Calculated properties

## SnPt$_2$Se$_6$ (P$\bar{3}$m1), Sb$_\text{Se}$ defect (site 1 of 3), 1 out of 24
r2SCAN+D3(BJ) results
ΔE$_{sub}$: 0.32 eV

## In2GaN3 (P3m1), Cd substituting for Ga (site 1 of 2), 1 in 6
PET-OMat-S (machine-learned potential) results
ΔE$_{sub}$: 2.02 eV

## TiCuSb (P6$_3$/mmc), Zr$_\text{Ti}$ defect, 1 out of 12
DFT-PBE results
ΔE$_{sub}$: -0.36 eV

## Ti$_3$VSi$_8$ (C222), Ta$_\text{Ti}$ defect (site 2 of 2), 1 out of 6
PET-OMAD-S (machine-learned potential) results
ΔE$_{sub}$: 0.26 eV

## ordered Sn$_{0.25}$Si$_{0.75}$C (P$\bar{4}$3m), Ga$_\text{Sn}$ defect, 1 out of 4
PET-OMat-S (machine-learned potential) results
ΔE$_{sub}$: -0.57 eV

## ordered InSe$_{0.5}$S$_{0.5}$ (P$\bar{6}$m2), Sb$_\text{Se}$ defect, 1 out of 8
PBE+D3(BJ) results
ΔE$_{sub}$: 2.08 eV

## ordered In$_{0.5}$GaAl$_{0.5}$O$_3$ (R3), Ge$_\text{Ga}$ defect (site 2 of 2), 1 out of 8
DFT-PBEsol results
ΔE$_{sub}$: 2.02 eV

## brucite-type H$_2$CdO$_2$, Al$_\text{Cd}$ defect, +1% biaxial strain in the (0001) plane (indexed on the ordered cell), 1 in 6
SCAN results
remark: doubtful: it includes the strain energy of another functional's geometry
ΔE$_{sub}$: -2.62 eV

## Ti$_2$MoSi$_6$ (C222), vanadium-on-Mo substitution, 1 out of 4
DFT-PBEsol results
ΔE$_{sub}$: 0.14 eV

## Hf2CSn MAX phase (P63/mmc), In substituting for Sn, 1 in 8
DFT-r2SCAN results
ΔE$_{sub}$: -0.06 eV

## RuCuAl (F$\bar{4}$3m), Cd$_\text{Al}$ defect, 1 out of 8
MACE-MPA-0 (machine-learned potential) results
ΔE$_{sub}$: 1.38 eV

## β-Si$_3$N$_4$ (P6$_3$/m), C$_\text{N}$ defect (site 1 of 2), 1 out of 24
BLYP+D3(BJ) results
remark: doubtful: it includes the strain energy of another functional's geometry
ΔE$_{sub}$: 3.62 eV